Computed values

Ba3ErNp2O9 (space group Cm)
functional: r2SCAN
average electron effective mass: 35.00 m0

Na3Tb2DyTe6 (space group C2/m)
functional: r²SCAN+rVV10
average electron effective mass: 0.44 m0

ZnFeSnF6 (space group C2)
functional: r²SCAN+U
average electron effective mass: 0.62 m0

Cs3MoF6 (space group Fm-3m)
functional: r²SCAN+U
average electron effective mass: 0.47 m0

Li2HgO2 (space group I4/mmm)
functional: r2SCAN
average electron effective mass: 0.46 m0

KLiBaCl4 (space group P2_1/m)
functional: r²SCAN+rVV10
average electron effective mass: 0.55 m0

Pb2Nb2O3(SeO3)4 (space group C2/c)
functional: r2SCAN
average electron effective mass: 15.00 m0

K3MnBr5 (space group I4/mcm)
functional: r²SCAN+U+rVV10
average electron effective mass: 2.00 m0